Computed values

Task: estimate the r²SCAN result for an In atom (bonded to 5 O; 3.54 Å from the defect) at interstitial H (charge -1; as H on metal; nearest metals Ga at 1.6 Å, In at 2.2 Å, Zn at 3.2 Å, Zn at 3.3 Å and Zn at 3.3 Å) in amorphous In-Ga-Zn oxide (In:Ga:Zn = 3:1:2) (remark: such values missed their lab check, which had only other elements; a learned potential made the glass; usually not the lowest form at this charge; the sign means little, as η is near 1).
Answer: QCC C_Q for In-115 197 MHz and EFG asymmetry parameter η 0.99

Q: What does BEEF-vdW on rev-vdW-DF2 geometries give for an ordered monolayer of the silanetriol C12H12O3Si (O-H* + R-Si(OH)3 → O-Si(OH)2R* + H2O, R = biphenyl-4-yl) on hydroxylated α-Al₂O₃(0001) (15.3 bridging OH/nm²) (packing density 3.41 molecules/nm², 2 per supercell) (remark: not checked against measurements; the silanes aren't cross-linked)?
A: The energy change per molecule on reaction of the gas with the uncoated surface (negative if energy is released) is -0.18 eV.

Task: estimate the transition-state theory on optB88-vdW//r²SCAN+rVV10 result for the reaction Hf(NMe2)4 → C8H23HfN4* + H* (by C-H scission; Hf(NMe2)4 = tetrakis(dimethylamido)hafnium) at a full inhibitor layer of diethyl sulfide (bound by Et2S → C2H5S* + C2H5*; 2.5 per nm²) on bare Ru(0001) surface (1.57 nm² surface unit cell, gas-phase pressure of 10 Pa) (remark: not checked against measurements; assumes that the H is carried off; the inhibitors move aside, over an unknown barrier; with estimated vibrations).
Answer: log10 of the net rate per site in s⁻¹ at 150 °C, for this reaction in the absence of competing ones -8.0, log10 of the net rate per site in s⁻¹ at 250 °C, for this reaction in the absence of competing ones -7.7 and log10 of the net rate per site in s⁻¹ at 350 °C, for this reaction in the absence of competing ones -7.5

Q: What does rev-vdW-DF2 give for the surface reaction AlCl(ads) → Al(ads) + Cl(ads) on Mo(110) (remark: this method puts whole depositions too far uphill)?
A: The reaction energy at infinite separation of the adsorbed species is -0.35 eV.

Task: estimate the B2GP-PLYP-D3(BJ)//ωB97X-D3(BJ) result for the gas-phase electron–GaH₂F collision process yielding the GaH₂⁺ fragment ion, a neutral F atom and 2 free electrons (remark: not checked against measurements).
Answer: reaction threshold energy from thermochemistry at 0 K 12.65 eV

Task: estimate the transition-state theory on rev-vdW-DF2//r²SCAN+rVV10 result for the reaction SiH2(NEt2)2 → SiH(NEt2)2* + H* (SiH2(NEt2)2 = bis(diethylamino)silane) at a full inhibitor layer of aniline (bound by aniline → C6H6N* + ½ H2; 2.0 per nm²), less one molecule per cell, on bare W(110) (1.48 nm² cell, gas at 10 Pa) (remark: not checked against measurements; with estimated vibrations).
Answer: Arrhenius parameter Ea for the rate constant from the adsorbed state at 250 °C 0.17 eV, log k (base 10, k in s⁻¹) for the surface reaction from the adsorbed state at 250 °C 11.4, log10 of the backward rate constant (s⁻¹) at 250 °C 11.7 and lg of the reactive collision probability at the surface at 250 °C 0.0

Q: What does r²SCAN+rVV10 give for a Cl atom (in ClH4HfN2; bonded to Hf; accepting an H bond from N) of the adsorbed product of the step N-HfCl2(NH2)* + NH3 → N-HfCl(NH2)2* + HCl (earlier: HfCl4 binds at N-H and loses Cl as HCl, then NH3 replaces the grafted group's Cl with NH2, releasing HCl) on β-Si₃N₄(0001) termination carrying 6.0 NH₂ + 6.0 NH per nm² (adsorbed at a surface density of 0.67 × 10¹⁴ per cm²) (remark: the product may have lower forms)?
A: The Cl-Hf bond distance is 2.56 angstrom, the r(H···A) as hydrogen-bond acceptor from N–H is 2.35 angstrom and the z coordinate relative to the highest non-hydrogen atom of the slab without adsorbate is 2.5 angstrom.

Q: What does r²SCAN give for Pca2₁ Hf₀.₅Zr₀.₅O₂ with 6.25% La on cation sites, compensated by vacancies on 1.56% of O sites (+1% biaxially strained (111) film, disorder represented by a single Hf₁₅Zr₁₅La₂O₆₃ SQS, concerted polarization flip, polar and spacer layers exchanging roles) (remark: the same calculation in r2SCAN+rVV10 missed its lab check; real films switch at far lower fields)?
A: The intrinsic Ec from the steepest slope of the path (forward) is 9.3 MV/cm and the homogeneous-switching coercive field from the path's steepest slope, backward is 5.1 MV/cm.

Task: estimate the r²SCAN ΔSCF on r²SCAN+rVV10 geometries result for a C atom (bonded to 3 H and C; one of 2 alike) of intact adsorbed AlMe2(OiPr) on (101) face of alpha-cristobalite SiO₂ with 2.4 O-bound trimethylsilyl groups and 2.4 OH groups per square nanometre (adsorbed at a surface density of 0.61 × 10¹⁴ per cm²) (remark: not checked against measurements; one of several forms of this termination).
Answer: C 1s core-level shift with respect to C bound to 3 H and one C in gas-phase dimethylaluminum isopropoxide (DMAI) -1.33 eV, initial-state part of the C 1s shift (relative to C bonded to 3 H and C in gaseous AlMe2(OiPr)) -0.62 eV and final-state (screening) part of the C 1s shift (relative to C bonded to 3 H and C in gaseous AlMe2(OiPr)) -0.71 eV

Task: estimate the HSE06 + Boltzmann transport with a constant mean free path result for shandite Ni₃Pb₂S₂ (r²SCAN geometry) (remark: not checked against measurements).
Answer: orbital contribution to the transverse MR ratio (3-axis avg., B·λ = 100 T·nm) 2.2 %, orbital contribution to the transverse MR ratio (3-axis avg., B·λ = 1000 T·nm) 73 %, orbital contribution to the longitudinal magnetoresistance at Bλ = 100 T nm, averaged over x, y and z 1.0 % and orbital contribution to the longitudinal magnetoresistance at Bλ = 1000 T nm, averaged over x, y and z 22 %

Task: estimate the PBEsol result for the band of the antisymmetric deformation of CH3 bonded to C (mixed with the antisymmetric deformation of CH3 bonded to N; scissor of CH2 bonded to C and N; 8 modes per cell) at the reacting site after the step Hf(NEtMe)4 → Hf(NEtMe)3* + NEtMe* on adsorbate-free Si(100) with tilted dimers in a p(2×2) arrangement (slab model with a cell area of 1.2 nm²) (remark: not checked against measurements; the product may have lower forms; rough, from few k-points).
Answer: per-cell infrared absorption intensity summed over x and y in the surface plane 95 km/mol

Q: What does PBE0-D3(BJ)//ωB97X-D3(BJ) give for the gas-phase ion-pair formation e⁻ + MoO(acac) → Mo(acac)⁺ + O⁻ + e⁻ (acac: acetylacetonato) (remark: not checked against measurements; a ground state's spin is unsure)?
A: The reaction threshold energy from thermochemistry at 0 K is 10.95 eV.

Task: estimate the r²SCAN+rVV10 result for Pca2₁ Hf₀.₅Zr₀.₅O₂ ((001) film with εxx = εyy = +2% in the film plane, one Hf₁₆Zr₁₆O₆₄ SQS supercell, homogeneous reversal via space group Pbcm, O atoms traversing the cation planes) (remark: not checked against measurements).
Answer: switching barrier Eb 153.2 meV per formula unit and Psp (half the switching charge along c) 70.4 μC cm⁻²

Task: estimate the r²SCAN-D4//ωB97X-D3(BJ) result for the reaction CoBr(CO)(g) + e⁻ → CoBr⁻(g) + CO⁺(g) + e⁻ (remark: not checked against measurements; a ground state's spin is unsure).
Answer: reaction threshold energy from thermochemistry at 0 K 14.51 eV

Task: estimate the a collision-limit estimate on ωB97M-V//PBE0-D3(BJ) result for the gas-phase reaction Ti(CF3)Cl3 → TiCl3 + CF3 (remark: not checked against measurements).
Answer: log10 of the upper-bound first-order rate constant (s⁻¹) in the high-pressure limit at 200 °C -1.0, log10 of the upper-bound first-order rate constant (s⁻¹) in the high-pressure limit at 300 °C 2.5 and log10 of the upper-bound first-order rate constant (s⁻¹) in the high-pressure limit at 400 °C 5.0

Q: What does LDA give for wurtzite AlN with Mg on 25% of the cation sites and Ta on 12.5% of the cation sites (stress-free, one quasi-random Al30Mg12Ta6N48 cell)?
A: The static relative permittivity εr normal to c at constant strain is 9.27 and the ε33^S (static) is 11.97.

Task: estimate the r²SCAN + transition-state theory with a kT/h prefactor result for host Si-O bond close to the interface of an amorphous La₂O₃ film on amorphous SiO₂ (2.7 Å into the amorphous SiO2 from interface 1, total charge 0, reaction: Si-O + H2 → Si-H + H-O) (remark: one path at one site in one model; may include a change elsewhere in the stack; not checked against measurements).
Answer: log10 of the ZPE-corrected forward rate constant in s⁻¹ at 125 °C -10.6, log10 of the ZPE-corrected forward rate constant in s⁻¹ at 400 °C -0.8, decadic logarithm of the ZPVE-corrected rate constant of the reverse reaction in s⁻¹ at 125 °C -7.7 and decadic logarithm of the ZPVE-corrected rate constant of the reverse reaction in s⁻¹ at 400 °C 0.9

Q: What does rev-vdW-DF2 give for Mo in place of one Ni atom 3.8 Å below the Si-terminated NiSi2(111) surface (remark: this method missed its lab check on pure metals)?
A: The Mo-on-Ni substitutional formation energy E_form with chemical potentials from the elemental solids (Ni ferromagnetic) is 1.90 eV.

Q: What does ωB97M-V//ωB97X-D3(BJ) give for the NH₃⁺ + Al dissociation channel of gaseous Al(NH₃)⁺ (remark: not checked against measurements)?
A: The reaction energy for dissociation at 0 K is 5.86 eV.

Task: estimate the PBE0-D3(BJ) result for the gas-phase reaction ZnH(NMe2) → Zn + HNMe2 (remark: not checked against measurements).
Answer: ΔH‡ (298 K), one step 229.7 kJ mol⁻¹ and entropy of activation at 298 K and 1 bar (one step) 4 J/(mol K)

Q: What does rev-vdW-DF2 give for the cleavage of adsorbed SiIOCH(CH₂N(CH₃)₂)(CH₃) into surface-bound 1-dimethylamino-2-propoxide and SiI fragments on Ni/Si-terminated NiSi(111) (dmap: 1-dimethylamino-2-propoxide) (remark: close to its periodic image, so may depend on the cell's size; the barrier may be too low, as DFT didn't follow the whole path)?
A: The dTS(O-Si), breaking bond is 2.16 angstrom, the modulus of the imaginary harmonic frequency of the transition structure on a rigid slab is 25 1/cm, the q_ads(TS), net Bader charge is -0.76 e and the E_ZPE(TS) − E_ZPE(IS) is -0.02 eV.

Q: What does ωB97M-V//ωB97X-D3(BJ) give for gaseous SnH2(NMe2) (name: (dimethylamido)dihydridotin)?
A: The contribution of tin 5p atomic orbitals to the molecular orbital holding the excess electron in the relaxed anion is 61 %, the contribution of tin 5s atomic orbitals to the molecular orbital holding the excess electron in the relaxed anion is 21 %, the contribution of hydrogen 1s atomic orbitals to the molecular orbital holding the excess electron in the relaxed anion is 13 % and the rms radius of the anion orbital holding the extra electron after geometry relaxation is 1.9 angstrom.

Q: What does r²SCAN-D4/SMD//B3LYP-D4 give for the hydrolysis of the Si-Si bond in Si(OH)₃-SiH₃ (a cluster model of silicon) in aqueous solution (6 additional explicit water molecules, pure water, associative mechanism) (remark: this method missed its lab check)?
A: The Gibbs free energy of the reactant complex relative to the separated reactants at 25 °C is 3.7 kJ mol⁻¹, the Gibbs free energy of the intermediate (adduct) relative to the separated reactants at 25 °C is 62.7 kJ mol⁻¹, the Gibbs free energy of TS2 (Si–Si cleavage and H transfer) relative to the separated reactants at 25 °C is 82.0 kJ mol⁻¹ and the free energy of the product complex with respect to the isolated reactants at 25 °C is -105.6 kJ mol⁻¹.

Task: estimate the r²SCAN+rVV10 result for polar orthorhombic (Pca21) ZrO2 with Y on 6.25% of the cation sites, compensating vacancies on 1.56% of the O sites and uncompensated vacancies on 3.12% of the O sites (stress-free, one quasi-random Zr30Y2O61 cell, uniform polarization reversal through the tetragonal structure) (remark: not checked against measurements).
Answer: switching barrier Eb 48.8 meV per formula unit, ΔE between final and initial polarization states, E_final − E_initial, with dopants kept on their original sites 34.7 meV per formula unit and Psp (half the switching charge along c) 48.2 μC cm⁻²

Task: estimate the B3LYP-D4/C-PCM result for Si–Ge bond cleavage in SiH₂(OH)-GeH₃ (a cluster model of SiGe) by HF₂⁻ in aqueous solution (associative pathway, 3 additional explicit waters, etchant concentration 1 mol/L) (remark: this method missed its lab check; ωB97M-V's barriers for Ge and SiGe are far above those from measured etch rates).
Answer: free energy difference at 25 °C between the two points that fix the ωB97M-V barrier (upper minus lower) 51.9 kJ mol⁻¹

Q: What does r²SCAN+rVV10 with HSE06 band edges give for a N interstitial (Nᵢ) in rhombohedral GeTe (remark: a lower state may be missing; a further charge may be stable; this method missed its lab check)?
A: The max. stable charge state q is 0.00 e.

Q: What does r²SCAN-D4//ωB97X-D3(BJ) give for the gas-phase dissociative ionization e⁻ + Si(OH)(OMe)3 → Si(OH)(OMe)2⁺ + OCH3 + 2 e⁻ (remark: not checked against measurements)?
A: The reaction threshold energy from thermochemistry at 0 K is 11.36 eV.

Q: What does ωB97M-V//ωB97X-D3(BJ) give for the gas-phase dissociation TeHPh → TeH + Ph (remark: not checked against measurements)?
A: The bond dissociation energy at 0 K is 2.65 eV.

Q: What does r²SCAN give for antipolar orthorhombic Hf₀.₅Zr₀.₅O₂ (Pbca) with 6.25% of the cations replaced by Nb and 3.12% of the anions by N (stress-free, Hf₁₅Zr₁₅Nb₂O₆₂N₂ SQS supercell, one configuration) (remark: not checked against measurements)?
A: The shortest cell edge in the pseudocubic setting is 5.018 angstrom, the intermediate edge length of the pseudocubic cell is 5.077 angstrom and the maximum pseudocubic lattice parameter is 5.242 angstrom.

Task: estimate the LAK on r²SCAN geometries result for an O atom (bonded to 2 In and 2 Zn at 2.00 to 2.26 Å) in amorphous In-Zn mixed oxide with a molar In-to-Zn ratio of 1:2 (undefected host, quenched structure no. 2) (remark: such values missed their lab check; a learned potential made the glass).
Answer: ¹⁷O quadrupole coupling constant (C_Q) 2.58 MHz

Q: What does PBEsol ΔSCF on r²SCAN+rVV10 geometries give for a C atom (bonded to 3 H and Al, and to Co of the surface) of intact adsorbed AlMe3 on CoSi₂(111) without adsorbates, its outer trilayer consisting of one Co plane between two Si planes (adsorbed at a surface density of 0.91 × 10¹⁴ per cm²) (remark: its lab check passed, but had no case like this; at best metastable, as a reacted form is lower)?
A: The binding energy of the C 1s photoemission line (zero at the Fermi level, calibrated using one measured line) is 283.90 eV.

Q: What does RPBE give for the ⟨a⟩ edge dislocation on the basal plane in Co (P6₃/mmc) (b = 1/3⟨11-20⟩, line direction ⟨1-100⟩, slip plane (0001), dislocation dipole array with core separation 22 Å) (remark: not checked against measurements)?
A: The minimum relative change in atomic Voronoi volume at the dislocation core, relative to bulk is -3.2 %, the maximum Voronoi volumetric strain of an atom in the core, relative to bulk is 6.7 % and the distance over which the edge component of the slip rises from 25% to 75% of its total is 10.2 angstrom.